Compound & System & Theory & Remark & Result \\
\hline
gas-phase reaction BiH2(vinyl) → BiH + C2H4 & - & CCSD(T)//PBE0-D3(BJ) & not checked against measurements; the products need a change of spin & activation enthalpy at 298 K (one step) 115.5 kJ/mol \\
gas-phase reaction Si(OMe)4 + H2O → Si(OH)(OMe)3 + MeOH & - & r²SCAN-D4//PBE0-D3(BJ) & not checked against measurements; the barrier from the reactants' complex may be much higher & activation enthalpy at 298 K (one step, from separated reactants) 76.7 kJ/mol \\
the gas-phase reaction Al(CH3CH(CH2)CH3)2F → AlH(CH3CH(CH2)CH3)F + CH3C(CH2)CH3 & - & ωB97M-V//PBE0-D3(BJ) & this method missed its lab check on main-group barriers & activation enthalpy at 298 K (one step) 117.6 kJ/mol \\
gas-phase reaction AlH2(hfac) → Al(hfac) + H2 & hfac: hexafluoroacetylacetonate & CCSD(T)//ωB97M-V & the same calculation in ωB97M-V missed its lab check on main-group barriers & activation enthalpy at 298 K (one step) 313.2 kJ/mol \\
gas-phase oxidative addition RhCp + CH3OH → RhH(CH3O)Cp & - & r²SCAN-D4//ωB97X-D3(BJ) & the same calculation in ωB97M-V missed its lab check on activation energies & activation enthalpy at 298 K (from separated reactants, triplet path) -17.9 kJ/mol \\
gas-phase reaction WCl5 + Si(OH)(OSiH3)3 → W(OSi(OSiH3)3)Cl4 + HCl & second reactant: a molecular model of a lone silanol; surface modeled: silica & PBE0-D3(BJ)//ωB97X-D3(BJ) & not checked against measurements; strong spin-orbit coupling is left out & activation enthalpy at 298 K (from separated reactants, doublet path) -22.3 kJ/mol \\
gas-phase protolysis Al(CH3CH(CH3)O)(CH3)2 + HCl → Al(CH3CH(CH3)O)(CH3)Cl + CH4 & - & PBE0-D3(BJ)//ωB97X-D3(BJ) & the same calculation in ωB97M-V missed its lab check on activation energies & activation enthalpy at 298 K (from separated reactants, singlet path) -6.7 kJ/mol \\
the gas-phase reaction BiCl3 + HF → BiFCl2 + HCl & - & ωB97M(2)//PBE0-D3(BJ) & not checked against measurements; the barrier from the reactants' complex may be much higher & activation enthalpy at 298 K (one step, from separated reactants) 40.7 kJ/mol \\
the gas-phase protolysis Rh(acac)(cod) + N2H4 → Rh(NH2NH)(cod) + Hacac & Hacac: acetylacetone (enol), acac: acetylacetonate, cod: 1,5-cyclooctadiene & PW6B95-D3(BJ)//ωB97X-D3(BJ) & the same calculation in ωB97M-V missed its lab check on activation energies; the saddle lies below the separated products & activation enthalpy at 298 K (from separated reactants, singlet path) 66.0 kJ/mol \\
bimolecular oxidative-addition reaction between Ru(CH2CHCHCH2)(CO)2(g) and HCl(g) producing RuH(CH2CHCHCH2)Cl(CO)2(g) & - & ωB97M-V//ωB97X-D3(BJ) & this method missed its lab check on activation energies; part of the path wasn't followed, so the barrier may be higher & activation enthalpy at 298 K (from separated reactants, singlet path) -23.9 kJ/mol \\
gas-phase silylation reaction MoBr4 + SiH4 → Mo(SiH3)Br3 + HBr & - & PW6B95-D3(BJ)//ωB97X-D3(BJ) & not checked against measurements & activation enthalpy at 298 K (from separated reactants, triplet path) 119.1 kJ/mol \\
gas-phase reaction MoCpMe(CO)3 + H2 → MoHMe(CO)3 + CpH & - & r²SCAN-D4//PBE0-D3(BJ) & not checked against measurements; the saddle lies below the separated products; oxidative addition wasn't searched & activation enthalpy at 298 K (one step, from separated reactants) 227.7 kJ/mol \\
the gas-phase reaction AlH2(iBu) → AlH3 + Me2C=CH2 & - & ωB97M(2)//PBE0-D3(BJ) & the same calculation in ωB97M-V missed its lab check; the saddle lies below the separated products & activation enthalpy at 298 K (one step) 97.7 kJ/mol \\
homogeneous gas-phase protolytic reaction between SiH2Cl2 and HI producing SiHCl2I and H2 & - & PBE0-D3(BJ)//ωB97X-D3(BJ) & the same calculation in ωB97M-V missed its lab check on activation energies & activation enthalpy at 298 K (from separated reactants, singlet path) 135.7 kJ/mol \\
gas-phase reaction Ti(OMe)4 + H2S → Ti(OMe)3(SH) + MeOH & - & PBE0-D3(BJ) & not checked against measurements; the saddle lies below the separated products; the barrier from the reactants' complex may be much higher & activation enthalpy at 298 K (one step, from separated reactants) 17.8 kJ/mol; activation entropy at 298 K and 1 bar (one step, from separated reactants) -164 J/(mol K) \\
gas-phase reaction Si(CH3)3(NHSi(CH3)3) + cyclo[OSiH2OSiH2] → Si(CH3)3(NHSiH2OSiH2OSi(CH3)3) & second reactant: a molecular model of a siloxane ring of two Si; surface modeled: silica & ωB97M-V//ωB97X-D3(BJ) & not checked against measurements & activation enthalpy at 298 K (from separated reactants, singlet path) 39.1 kJ/mol \\
the gas-phase reaction GaI3 + H2S → GaI2(SH) + HI & - & CCSD(T)//PBE0-D3(BJ) & not checked against measurements; the barrier from the reactants' complex may be much higher & activation enthalpy at 298 K (one step, from separated reactants) 37.3 kJ/mol \\
gas-phase silylation reaction MoCl4 + SiHCl3 → Mo(SiCl3)Cl3 + HCl & - & PBE0-D3(BJ)//ωB97X-D3(BJ) (ωB97X-V for some structures) & not checked against measurements & activation enthalpy at 298 K (from separated reactants, triplet path) 132.2 kJ/mol \\
gas-phase reaction P(iBu)3 → PH(iBu)2 + Me2C=CH2 & - & ωB97M-V//PBE0-D3(BJ) & not checked against measurements & activation enthalpy at 298 K (one step) 314.3 kJ/mol; Gibbs energy of activation at 298 K and 1 bar (one step) 313 kJ/mol; Gibbs energy of activation at 500 K and 1 bar (one step) 312 kJ/mol; Gibbs energy of activation at 700 K and 1 bar (one step) 310 kJ/mol \\
homogeneous gas-phase protolytic reaction between BCl3 and (CH3)2NNH2 producing BCl2NHN(CH3)2 and HCl & - & PBE0-D3(BJ)//ωB97X-D3(BJ) & the same calculation in ωB97M-V missed its lab check on activation energies & activation enthalpy at 298 K (from separated reactants, singlet path) -0.2 kJ/mol \\
gas-phase reaction SiH(NMe2)3 → Si(NMe2)2 + HNMe2 & - & r²SCAN-D4//PBE0-D3(BJ) & not checked against measurements & activation enthalpy at 298 K (one step) 276.1 kJ/mol \\
gas-phase reaction HF + Si(CH3)(OSiH3)3 → CH4 + SiF(OSiH3)3 & second reactant: a molecular model of a methyl; surface modeled: a low-k organosilicate & ωB97M-V//ωB97X-D3(BJ) & not checked against measurements & activation enthalpy at 298 K (from separated reactants, singlet path) 135.2 kJ/mol \\
gas-phase reaction Zr(OiPr)4 + H2S → Zr(OiPr)3(SH) + iPrOH & - & PBE0-D3(BJ) & not checked against measurements; the saddle lies below the separated products; the barrier from the reactants' complex may be much higher & activation enthalpy at 298 K (one step, from separated reactants) -2.7 kJ/mol; activation entropy at 298 K and 1 bar (one step, from separated reactants) -184 J/(mol K) \\
gas-phase reaction Be(OiPr)2 → BeH(OiPr) + Me2CO & - & ωB97M-V//PBE0-D3(BJ) & not checked against measurements; the saddle lies below the separated products & activation enthalpy at 298 K (one step) 158.0 kJ/mol; Gibbs energy of activation at 298 K and 1 bar (one step) 160 kJ/mol; Gibbs energy of activation at 500 K and 1 bar (one step) 160 kJ/mol; Gibbs energy of activation at 700 K and 1 bar (one step) 160 kJ/mol \\
gas-phase protolysis Rh(cod)Cp + HI → Rh(cod)I + CpH & cod: 1,5-cyclooctadiene & PW6B95-D3(BJ)//ωB97X-D3(BJ) & the same calculation in ωB97M-V missed its lab check on activation energies; the saddle lies below the separated products & activation enthalpy at 298 K (from separated reactants, singlet path) 42.3 kJ/mol \\
gas-phase reaction BiH2(OMe) → BiH3 + HCHO & - & PBE0-D3(BJ) & not checked against measurements & activation enthalpy at 298 K (one step) 204.1 kJ/mol; activation entropy at 298 K and 1 bar (one step) -1 J/(mol K) \\
gas-phase reaction Hf(NHtBu)(OMe)3 → Hf(NH2)(OMe)3 + Me2C=CH2 & - & CCSD(T)//PBE0-D3(BJ) & not checked against measurements & activation enthalpy at 298 K (one step) 291.1 kJ/mol \\
bimolecular oxidative-addition reaction between MoCl4(g) and H2O(g) producing MoH(OH)Cl4(g) & - & ωB97M-V//ωB97X-D3(BJ) & this method missed its lab check on activation energies & activation enthalpy at 298 K (from separated reactants, singlet path) 220.2 kJ/mol \\
gas-phase reaction SiH3F → SiHF + H2 & - & rev-vdW-DF2//PBE0-D3(BJ) & the same calculation in ωB97M-V missed its lab check on main-group barriers & activation enthalpy at 298 K (one step) 241.5 kJ/mol \\
gas-phase reaction Si(nPr)(OMe)3 + H2O → Si(nPr)(OH)(OMe)2 + MeOH & - & ωB97M-V//PBE0-D3(BJ) & not checked against measurements; the barrier from the reactants' complex may be much higher & activation enthalpy at 298 K (one step, from separated reactants) 91.3 kJ/mol; Gibbs energy of activation at 298 K and 1 bar (one step, from separated reactants) 147 kJ/mol; Gibbs energy of activation at 500 K and 1 bar (one step, from separated reactants) 182 kJ/mol; Gibbs energy of activation at 700 K and 1 bar (one step, from separated reactants) 216 kJ/mol \\
gas-phase reaction Zr(NEt2)4 → Zr(NHEt)(NEt2)3 + C2H4 & - & PBE0-D3(BJ) & not checked against measurements & activation enthalpy at 298 K (one step) 254.0 kJ/mol; activation entropy at 298 K and 1 bar (one step) -16 J/(mol K) \\
gas-phase reaction GeMe3(vinyl) → GeHMe3 + C2H2 & - & r²SCAN-D4//PBE0-D3(BJ) & not checked against measurements & activation enthalpy at 298 K (one step) 333.4 kJ/mol \\